Calculated properties

breaking of the Si-N bond by H2F3⁻(aq) in SiN_x modeled as the cluster Si(NH2)(OH)2-N(SiH3)2, 3 additional explicit water molecules, 1 M etchant, associative pathway, not the lowest path found / ωB97M-V/SMD//B3LYP-D4 (remark: this method missed its lab check; ωB97M-V's Si-N barriers are far below those from measured etch rates) / ΔG‡ at 25 °C (maximum rise in G from the reactants or any prior minimum) 32.5 kJ mol⁻¹
reaction of Si(OSiH3)2(OH)–OH (model compound for SiO2) with H3PO4 and the H3O⁺ ion that cleaves the Si–O linkage in water, associative reaction path, 1 M etchant as a preformed complex, 3 added explicit waters / r2SCAN-D4/SMD//B3LYP-D4 (remark: this method missed its lab check) / ΔG‡ at 25 °C (maximum rise in G from the reactants or any prior minimum) 73.6 kJ mol⁻¹ / log10 of the Eyring rate constant per bond (s⁻¹) at 25 °C and 1 M preassociated etchant -0.1
wet-chemical oxidation of SiGe by aqueous H2O2 as modeled at the Si-Si bond of the Si(OH)3-Si(SiH3)2GeH3 cluster, +3 explicit H₂O, c(etchant) = 1 mol/L, stepwise oxidation, alternative to the most favorable path found / r2SCAN-D4/SMD//B3LYP-D4 (remark: this method missed its lab check) / ΔG‡ at 25 °C (maximum rise in G from the reactants or any prior minimum) 57.6 kJ mol⁻¹
hydrolytic Si-O bond cleavage in SiH(SiH3)2-OH, representing silicon, by water in water, extra explicit H2O: 3, medium: pure water, mechanism: associative / DLPNO-CCSD(T)/CBS//B3LYP-D4 plus ωB97M-V/SMD solvation (remark: this method missed its lab check) / ΔG‡ at 25 °C (maximum rise in G from the reactants or any prior minimum) 106.8 kJ mol⁻¹ / log10 of the Eyring rate constant per bond (s⁻¹) in pure water at 25 °C -5.9
aqueous cleavage of the Si-N bond of Si(SiH3)2(NH2)-NHSiH3 (a cluster model of silicon-rich nitride) by F⁻, associative pathway, 3 additional explicit waters, etchant concentration 1 mol/L / r2SCAN-D4/SMD//B3LYP-D4 (remark: this method missed its lab check; rough, as its top isn't a saddle; ωB97M-V's Si-N barriers are far below those from measured etch rates) / ΔG‡ at 25 °C (maximum rise in G from the reactants or any prior minimum) 70.7 kJ mol⁻¹ / per-bond log10 TST rate (rate in s⁻¹) for 1 M etchant at T = 25 °C 0.4
aqueous oxidation of the Si-H bond in Si(OH)3-H by H2O2 with HF, 3 additional explicit water molecules, 1 M preassociated etchant, stepwise oxidation / ωB97M-V/SMD//B3LYP-D4 (remark: this method missed its lab check) / ΔG‡ at 25 °C (maximum rise in G from the reactants or any prior minimum) 119.6 kJ mol⁻¹ / log10 of the Eyring rate constant per bond (s⁻¹) at 25 °C and 1 M preassociated etchant -8.2
the aqueous oxidation of the Si-P bond of SiH2(OH)-PH2 (a cluster model of phosphorus-doped silicon) by H2SO5, 3 further explicit waters, etchant at 1 mol/L, its parts already together, an alternative to the lowest path found, multistep oxidation / r2SCAN-D4/SMD//B3LYP-D4 (remark: this method missed its lab check) / ΔG‡ at 25 °C (maximum rise in G from the reactants or any prior minimum) 43.3 kJ mol⁻¹
the aqueous cleavage of the Si-O bond of SiF3-OSi(OH)3 (a cluster model of SiO2) by H3PO4, 1 further explicit water, etchant at 1 mol/L, an alternative to the lowest path found, associative path / ωB97M-V/SMD//B3LYP-D4 (remark: this method missed its lab check; rough, as a constrained structure stands in for a saddle) / ΔG‡ at 25 °C (maximum rise in G from the reactants or any prior minimum) 51.0 kJ mol⁻¹
Si–C bond-breaking reaction between H2O and the organosilicate low-k model compound Si(OH)3-CH3 in the aqueous phase, no further explicit solvent waters, etchant at 1 M, direct pathway, no adduct / DLPNO-CCSD(T)/CBS//B3LYP-D4 plus ωB97M-V/SMD solvation (remark: this method missed its lab check) / ΔG‡ at 25 °C (maximum rise in G from the reactants or any prior minimum) 219.8 kJ mol⁻¹ / log10 of the Eyring rate constant per bond (s⁻¹) in pure water at 25 °C -25.7
NH2O⁻-driven scission of the Si–P bond of SiH2(OH)–PH2, a cluster model of P-doped silicon, in aqueous solution, associative pathway, 3 additional explicit waters, etchant concentration 1 mol/L / PBE0-D3(BJ)/SMD//B3LYP-D4 (remark: this method missed its lab check) / ΔG‡ at 25 °C (maximum rise in G from the reactants or any prior minimum) 35.2 kJ mol⁻¹ / per-bond log10 TST rate (rate in s⁻¹) for 1 M etchant at T = 25 °C 6.6
aqueous oxidation of the Si-H bond of Si(CH3)3-H (a cluster model of hydrogen-rich SiC or SiCO) by H2O2, one-step oxidation pathway at c_etchant = 1 M, model with 3 additional explicit H₂O / LC-ωPBE-D3(BJ)/SMD//B3LYP-D4 (remark: this method missed its lab check; B3LYP-D4 and ωB97M-V disagree, so the saddle may be misplaced) / ΔG‡ at 25 °C (maximum rise in G from the reactants or any prior minimum) 186.7 kJ mol⁻¹ / per-bond log10 TST rate (rate in s⁻¹) for 1 M etchant at T = 25 °C -19.9
splitting of Si(OH)3-OH at its Si-O bond by HF2⁻ dissolved in water, associative pathway, 6 additional explicit waters, etchant concentration 1 mol/L / ωB97M-V/SMD//B3LYP-D4 (remark: this method missed its lab check) / ΔG‡ at 25 °C (maximum rise in G from the reactants or any prior minimum) 53.0 kJ mol⁻¹ / per-bond log10 TST rate (rate in s⁻¹) for 1 M etchant at T = 25 °C 3.5 / log_10 of the per-bond second-order Eyring rate constant (M⁻¹ s⁻¹) at 25 °C in the dilute limit 3.5
the aqueous oxidation of the Si-Ge bond of Si(GeH3)(OH)F-GeH3 (a cluster model of SiGe) by H2O2, 3 further explicit waters, etchant at 1 mol/L, multistep oxidation / LC-ωPBE-D3(BJ)/SMD//B3LYP-D4 (remark: this method missed its lab check; ωB97M-V's barriers for Ge and SiGe are far above those from measured etch rates) / ΔG‡ at 25 °C (maximum rise in G from the reactants or any prior minimum) 104.2 kJ mol⁻¹ / per-bond log10 TST rate (rate in s⁻¹) for 1 M etchant at T = 25 °C -5.5
the aqueous cleavage of the Ga-O bond of [Ga(OH)3-OSi(OH)3]⁻ (a cluster model of a silicate of Ga) by HF2⁻, 3 further explicit waters, etchant at 1 mol/L, a path on which the metal first binds the new group / ωB97M-V/SMD//B3LYP-D4 (remark: this method missed its lab check; continuum solvation is poor at so high a charge; the metal has fewer neighbors than in many solids, so may react far more easily than its film; the metal may hold too few waters; ωB97M-V's barriers on metals are below measured ones; forms with a further bridge, which can be much lower, were left out) / ΔG‡ at 25 °C (maximum rise in G from the reactants or any prior minimum) 36.1 kJ mol⁻¹ / per-bond log10 TST rate (rate in s⁻¹) for 1 M etchant at T = 25 °C 6.5
hydrolysis of the Si-Si bond in SiF3-SiH2OH (a cluster model of silicon) in aqueous solution, extra explicit H2O: 3, medium: pure water, mechanism: associative / r2SCAN-D4/SMD//B3LYP-D4 (remark: this method missed its lab check) / ΔG‡ at 25 °C (maximum rise in G from the reactants or any prior minimum) 90.3 kJ mol⁻¹ / log10 of the Eyring rate constant per bond (s⁻¹) in pure water at 25 °C -3.0
etch reaction of GeH2(OH)-GeH3 with NH4⁺/HF2⁻ (germanium cluster model, Ge-Ge bond breaking, aqueous), extra explicit H2O: 3, etchant: 1 mol/L, preassociated, pathway: direct, no adduct / ωB97M-V/C-PCM//B3LYP-D4 (remark: this method missed its lab check; ωB97M-V's barriers for Ge and SiGe are far above those from measured etch rates) / ΔG‡ at 25 °C (maximum rise in G from the reactants or any prior minimum) 134.4 kJ mol⁻¹ / log10 of the Eyring rate constant per bond (s⁻¹) at 25 °C and 1 M preassociated etchant -10.7
hydrolytic Si-O bond cleavage in SiH2(SiH3)-OH, representing silicon, by water in water, extra explicit H2O: 3, medium: pure water, mechanism: associative / r2SCAN-D4/SMD//B3LYP-D4 (remark: this method missed its lab check) / ΔG‡ at 25 °C (maximum rise in G from the reactants or any prior minimum) 81.9 kJ mol⁻¹ / log10 of the Eyring rate constant per bond (s⁻¹) in pure water at 25 °C -1.6
wet-chemical oxidation of the Ge–Ge bond in the germanium model GeH(GeH3)2-GeH3 with aqueous H2SO5 as the oxidant, 3 additional explicit water molecules, 1 M preassociated etchant, single-step oxidation / ωB97M-V/SMD//B3LYP-D4 (remark: this method missed its lab check; B3LYP-D4 and ωB97M-V disagree, so the saddle may be misplaced; probably too high, as this functional overestimates saddles with a long O-O bond; ωB97M-V's barriers for Ge and SiGe are far above those from measured etch rates) / ΔG‡ at 25 °C (maximum rise in G from the reactants or any prior minimum) 143.5 kJ mol⁻¹ / log10 of the Eyring rate constant per bond (s⁻¹) at 25 °C and 1 M preassociated etchant -12.3
peracetic acid oxidation of the Si–C bond of the low-k organosilicate model cluster Si(OSiH3)2(OH)–CH3 in water, stepwise oxidative pathway, 1 M etchant, 3 added explicit waters / PBE0-D3(BJ)/SMD//B3LYP-D4 (remark: this method missed its lab check) / ΔG‡ at 25 °C (maximum rise in G from the reactants or any prior minimum) 139.3 kJ mol⁻¹ / per-bond log10 TST rate (rate in s⁻¹) for 1 M etchant at T = 25 °C -11.6
cleavage of the W–O bond by aqueous F⁻ in the WO2(OH)-OWO2OH cluster model of WO3, 6 additional explicit H₂O, etchant at 1 mol L⁻¹, path starting with binding of the new group at the metal center / LC-ωPBE-D3(BJ)/SMD//B3LYP-D4 (remark: this method missed its lab check; the metal has fewer neighbors than in many solids, so may react far more easily than its film; the metal may hold too few waters; ωB97M-V's barriers on metals are below measured ones; forms with a further bridge, which can be much lower, were left out) / ΔG‡ at 25 °C (maximum rise in G from the reactants or any prior minimum) 42.4 kJ mol⁻¹ / per-bond log10 TST rate (rate in s⁻¹) for 1 M etchant at T = 25 °C 5.4
H3O⁺-mediated Si–N hydrolysis in the SiN_x cluster model SiF3-N(SiH3)2 in aqueous acid, 1 extra explicit water, etchant concentration 1 mol dm⁻³, secondary associative pathway (the lowest path found is another) / LC-ωPBE-D3(BJ)/SMD//B3LYP-D4 (remark: this method missed its lab check; with so few waters the barrier may be far off; ωB97M-V's Si-N barriers are far below those from measured etch rates) / ΔG‡ at 25 °C (maximum rise in G from the reactants or any prior minimum) 92.6 kJ mol⁻¹
aqueous cleavage of the Si-O bond of Si(OH)2F-OH by HO2⁻ (keeping its O-O bond), associative pathway, 3 additional explicit waters, etchant concentration 1 mol/L / LC-ωPBE-D3(BJ)/SMD//B3LYP-D4 (remark: this method missed its lab check) / ΔG‡ at 25 °C (maximum rise in G from the reactants or any prior minimum) 57.5 kJ mol⁻¹ / per-bond log10 TST rate (rate in s⁻¹) for 1 M etchant at T = 25 °C 2.7
Ge–Ge bond rupture on OH⁻ attack in aqueous medium (germanium represented by the cluster Ge(GeH3)(OH)F–GeH3), associative pathway, 3 additional explicit waters, etchant concentration 1 mol/L / ωB97M-V/C-PCM//B3LYP-D4 (remark: this method missed its lab check; ωB97M-V's barriers for Ge and SiGe are far above those from measured etch rates) / ΔG‡ at 25 °C (maximum rise in G from the reactants or any prior minimum) 67.0 kJ mol⁻¹ / per-bond log10 TST rate (rate in s⁻¹) for 1 M etchant at T = 25 °C 1.0
H3O⁺-mediated Si–O bond hydrolysis in SiF3–OSi(OH)3 (SiO2 cluster model) in aqueous solution, 1 extra explicit water, etchant concentration 1 mol dm⁻³, secondary associative pathway (the lowest path found is another) / DLPNO-CCSD(T)/CBS//B3LYP-D4 plus ωB97M-V/SMD solvation (remark: this method missed its lab check; with so few waters the barrier may be far off) / ΔG‡ at 25 °C (maximum rise in G from the reactants or any prior minimum) 113.3 kJ mol⁻¹
Si-H bond oxidation by peracetic acid (CH3CO3H) together with HF in water, with the Si(SiH3)2F-H cluster representing silicon, 3 additional explicit water molecules, 1 M preassociated etchant, stepwise oxidation / r2SCAN-D4/SMD//B3LYP-D4 (remark: this method missed its lab check) / ΔG‡ at 25 °C (maximum rise in G from the reactants or any prior minimum) 45.9 kJ mol⁻¹ / log10 of the Eyring rate constant per bond (s⁻¹) at 25 °C and 1 M preassociated etchant 4.8
the aqueous cleavage of the Ge-Si bond of Ge(SiH3)(OH)F-SiH3 (a cluster model of SiGe) by F⁻, 3 further explicit waters, etchant at 1 mol/L, associative path / LC-ωPBE-D3(BJ)/SMD//B3LYP-D4 (remark: this method missed its lab check; B3LYP-D4 and ωB97M-V disagree, so the saddle may be misplaced; ωB97M-V's barriers for Ge and SiGe are far above those from measured etch rates) / ΔG‡ at 25 °C (maximum rise in G from the reactants or any prior minimum) 148.3 kJ mol⁻¹ / per-bond log10 TST rate (rate in s⁻¹) for 1 M etchant at T = 25 °C -13.2
Si-H bond oxidation by aqueous ClO⁻ (SiGe cluster model SiH2(GeH3)-H), stepwise oxidative pathway, 1 M etchant, 3 added explicit waters / LC-ωPBE-D3(BJ)/SMD//B3LYP-D4 (remark: this method missed its lab check; only the oxidant's O transfer was searched, and its Cl transfer may be much faster) / ΔG‡ at 25 °C (maximum rise in G from the reactants or any prior minimum) 119.9 kJ mol⁻¹ / per-bond log10 TST rate (rate in s⁻¹) for 1 M etchant at T = 25 °C -8.2
HF/H3O⁺-mediated Hf–O bond cleavage in Hf(OH)3–OZr(OH)3 in water, a cluster model of doped or mixed HfO2, 3 further explicit waters, etchant at 1 mol/L, its parts already together, a second alternative to the lowest path found, a path on which the metal first binds the new group / r2SCAN-D4/SMD//B3LYP-D4 (remark: this method missed its lab check; the metal has fewer neighbors than in many solids, so may react far more easily than its film; the metal may hold too few waters; ωB97M-V's barriers on metals are below measured ones; forms with a further bridge, which can be much lower, were left out) / ΔG‡ at 25 °C (maximum rise in G from the reactants or any prior minimum) 55.9 kJ mol⁻¹
H3O⁺-mediated Si–O bond hydrolysis in Si(OSiH3)(OH)2–OSiH3 (SiO2 cluster model) in aqueous solution, no further explicit waters, etchant at 1 mol/L, associative path / ωB97M-V/SMD//B3LYP-D4 (remark: this method missed its lab check; with so few waters the barrier may be far off) / ΔG‡ at 25 °C (maximum rise in G from the reactants or any prior minimum) 74.5 kJ mol⁻¹ / per-bond log10 TST rate (rate in s⁻¹) for 1 M etchant at T = 25 °C -0.3 / log_10 of the per-bond second-order Eyring rate constant (M⁻¹ s⁻¹) at 25 °C in the dilute limit -0.3
oxidation of the Si–Si bond in the silicon cluster model SiH2(SiH3)-SiH3 by HO2⁻ in aqueous solution, 1 extra explicit H2O, 1 M etchant, multistep oxidation / DLPNO-CCSD(T)/CBS//B3LYP-D4 plus ωB97M-V/SMD solvation (remark: this method missed its lab check; with so few waters the barrier may be far off) / ΔG‡ at 25 °C (maximum rise in G from the reactants or any prior minimum) 31.6 kJ mol⁻¹ / per-bond log10 TST rate (rate in s⁻¹) for 1 M etchant at T = 25 °C 7.3